InAl3P2Sb2 (Cmm2, no. 35) by PET-OMAD-S (machine-learned potential) → compression modulus 61 GPa
NbCoGa2 (P4/mmm, no. 123), -3% [100] uniaxial strain by optB86b-vdW+SOC → density of states within about 0.2 eV of the Fermi energy 0.535 states/eV per atom, largest atomic spin magnetic moment 0.322 μ_B, maximum on-site orbital magnetic moment (absolute value) 0.016 μ_B
Cu3Au-type Pt3In by DFT-PBEsol → lowest zone-center optical phonon frequency (negative if imaginary) 103.2 cm^-1
SrMgNiGa (R3m, no. 160) by DFT-r2SCAN → density of states within about 0.2 eV of the Fermi energy 0.511 states/eV per atom, Fermi-surface average of vF 5.329 10⁵ m/s, direction-averaged ωp 4.403 eV, intraband plasma frequency ωp (E ∥ ab) 5.197 eV, c-axis Drude plasma frequency 2.034 eV, product of resistivity and electron mean free path, averaged over directions 15.98 10⁻¹⁶ Ω m²